Computed values

compound	case	method	remark	thermodynamic threshold energy at 0 K [eV]
electron-attachment-induced fragmentation of vapor-phase VBr3 into VBr2⁻ and neutral Br	-	B2GP-PLYP-D3(BJ)//ωB97X-D3(BJ)	not checked against measurements; an electronic state is unsure	1.02
gas-phase dissociative ionization e⁻ + SiHMeCl → SiMeCl + H⁺ + 2 e⁻	-	B2GP-PLYP-D3(BJ)//ωB97X-D3(BJ)	not checked against measurements	16.01
gas-phase dissociative electron attachment e⁻ + CuCp(N2) → Cu(N2)⁻ + Cp	-	ωB97M-V//ωB97X-D3(BJ)	not checked against measurements	2.18
gas-phase dissociative ionization e⁻ + In(C5Me5)Me2 → InMe2⁺ + C5Me5 + 2 e⁻	-	B2GP-PLYP-D3(BJ)//ωB97X-D3(BJ)	not checked against measurements	8.26
gas-phase ion-pair dissociation e⁻ + SnF(OH) → Sn(OH)⁺ + F⁻ + e⁻	-	r²SCAN-D4//ωB97X-D3(BJ)	not checked against measurements	8.84
the gas-phase dissociative electron attachment e⁻ + C3H8 → nPr⁻ + H	parent molecule: propane	PBE0-D3(BJ)//ωB97X-D3(BJ)	not checked against measurements	4.32
Cl⁺ fragment ion production via e⁻ + GeCl(OH)3 → Ge(OH)3 + Cl⁺ + 2e⁻ in the gas phase	-	ωB97M-V//ωB97X-D3(BJ)	not checked against measurements	17.08
dissociative electron attachment to gas-phase RuH2(PF3)2 yielding H⁻ and RuH(PF3)2	-	B2GP-PLYP-D3(BJ)//ωB97X-D3(BJ)	not checked against measurements	2.37
the gas-phase dissociative ionization e⁻ + InHMeCl → InHMe + Cl⁺ + 2 e⁻	-	B2GP-PLYP-D3(BJ)//ωB97X-D3(BJ)	not checked against measurements	17.13
gas-phase formation of a rearranged NiPr2⁺ ion via e⁻ + SiCl3(NiPr2) → SiCl3 + NiPr2⁺ + 2e⁻	-	B2GP-PLYP-D3(BJ)//ωB97X-D3(BJ)	not checked against measurements	9.18
dissociative electron attachment to gas-phase SiHClBrI yielding Cl⁻ and SiHBrI	-	ωB97M-V//ωB97X-D3(BJ)	not checked against measurements	1.02
the gas-phase dissociative ionization e⁻ + PI2 → PI + I⁺ + 2 e⁻	-	CCSD(T)//ωB97X-D3(BJ)	not checked against measurements	12.17
the gas-phase dissociative electron attachment e⁻ + TaHF2 → TaF2 + H⁻	-	ωB97M-V//ωB97X-D3(BJ)	not checked against measurements; a ground state's spin is unsure	2.48
the gas-phase dissociative electron attachment e⁻ + SnFBr → SnBr⁻ + F	-	ωB97M-V//ωB97X-D3(BJ)	not checked against measurements	3.65
gas-phase dissociative electron attachment e⁻ + Nb(NtBu)(OH) → Nb(OH)⁻ + NtBu	-	ωB97M-V//ωB97X-D3(BJ)	not checked against measurements; a ground state's spin is unsure	4.48
gas-phase ion-pair formation e⁻ + SnMe3(OMe) → SnMe2(OMe)⁺ + CH3⁻ + e⁻	-	PBE0-D3(BJ)//ωB97X-D3(BJ)	not checked against measurements	9.41
gas-phase ion-pair dissociation e⁻ + IrH(PF3)2 → Ir(PF3)2⁺ + H⁻ + e⁻	-	PBE0-D3(BJ)//ωB97X-D3(BJ)	not checked against measurements	10.11
electron-impact ion-pair formation from gas-phase Nb(NH2) giving Nb⁺ + NH2⁻	-	PBE0-D3(BJ)//ωB97X-D3(BJ)	not checked against measurements; an atom's spin-orbit lowering may be too small	10.13
electron-impact fragmentation of AlH(SH) gas into the positive ion AlH⁺ and the negative ion SH⁻	-	PBE0-D3(BJ)//ωB97X-D3(BJ)	not checked against measurements	8.71
gas-phase dissociative electron attachment e⁻ + Ni(OMe)2 → Ni(OMe)⁻ + OCH3	-	PBE0-D3(BJ)//ωB97X-D3(BJ)	not checked against measurements; a ground state's spin is unsure	2.46
gas-phase ion-pair dissociation e⁻ + VO2F → VO2⁺ + F⁻ + e⁻	-	B2GP-PLYP-D3(BJ)//ωB97X-D3(BJ)	not checked against measurements	10.54
gas-phase dissociative electron attachment e⁻ + RuMeCl3 → RuMeCl2⁻ + Cl	-	PBE0-D3(BJ)//ωB97X-D3(BJ)	not checked against measurements; a ground state's spin is unsure	0.14
the gas-phase ion-pair formation e⁻ + SiMe(vinyl) → SiMe⁺ + C2H3⁻ + e⁻	-	PBE0-D3(BJ)//ωB97X-D3(BJ)	not checked against measurements	10.11
gas-phase electron-impact dissociative ionization e + AlHF2 → AlHF⁺ + F + 2e	-	PBE0-D3(BJ)//ωB97X-D3(BJ)	not checked against measurements	14.36
reaction GaF2(NH2)(g) + e⁻ → GaF2⁺(g) + NH2(g) + 2e⁻	-	r²SCAN-D4//ωB97X-D3(BJ)	not checked against measurements	12.86
dissociative electron attachment to gas-phase Ta(OH) giving Ta⁻ + OH	-	PBE0-D3(BJ)//ωB97X-D3(BJ)	not checked against measurements; an atom's spin-orbit lowering may be too small	4.56
formation of the RuO2H⁺/H⁻ ion pair (cation rearranged) in electron collisions with free RuO2H2 molecules	-	B2GP-PLYP-D3(BJ)//ωB97X-D3(BJ)	not checked against measurements	11.79
the gas-phase dissociative electron attachment e⁻ + Hf(NH2)(NMe2)3 → Hf(NH2)(NMe2)2⁻ + NMe2	-	PBE0-D3(BJ)//ωB97X-D3(BJ)	not checked against measurements	3.79
reaction MoOCl(OH)(g) + e⁻ → MoOCl⁺(g) + OH(g) + 2e⁻	-	CCSD(T)//ωB97X-D3(BJ)	not checked against measurements; some of this molecule's thresholds have a large triples correction	12.89
the gas-phase ion-pair formation e⁻ + BF3(thf) → BF2(thf)⁺ + F⁻ + e⁻	thf: tetrahydrofuran	B2GP-PLYP-D3(BJ)//ωB97X-D3(BJ)	not checked against measurements	8.57
reaction RuI2(CO)3(g) + e⁻ → RuI2(CO)2⁺(g) + CO(g) + 2e⁻	-	ωB97M-V//ωB97X-D3(BJ)	not checked against measurements	9.80
gas-phase dissociative ionization e⁻ + Rh(allyl)(CO)3 → Rh(CO)3 + allyl⁺ + 2 e⁻	-	r²SCAN-D4//ωB97X-D3(BJ)	not checked against measurements	10.50